Simulation summary

CHGNet 0.3.0 (machine-learned potential) predicts that In3Ga3AlSb7 (R3m) (-3% uniaxial strain along [0001], other dimensions held) has a strain-induced change in total energy of 4.991 meV per atom and a uniaxial stress σ (positive in tension) of -1.653 GPa.
GGA-PBEsol gives Ti2AlC MAX phase (P63/mmc) a V/N of 13.6 A^3/atom.